Simulation summary

CaSe2O5 (C2/c); r2SCAN + SOC; spin splitting of the valence band: 0.00 meV; α (VB spin splitting): 0.00 eV Å; energy separation of the spin-split conduction bands: 0.00 meV; spin-splitting coefficient αCB: 0.00 eV Å
Tl2H2Te (R-3m); r2SCAN + SOC; spin splitting of the valence band: 0.00 meV; α (VB spin splitting): 0.00 eV Å; energy separation of the spin-split conduction bands: 0.00 meV; spin-splitting coefficient αCB: 0.00 eV Å
C7H13ClOPdS (P-1); r2SCAN + SOC; spin splitting of the valence band: 0.00 meV; α (VB spin splitting): 0.00 eV Å; energy separation of the spin-split conduction bands: 0.00 meV; spin-splitting coefficient αCB: 0.00 eV Å
Y4MgS7 (Cm); r2SCAN + SOC; spin splitting of the valence band: 0.00 meV; energy separation of the spin-split conduction bands: 0.00 meV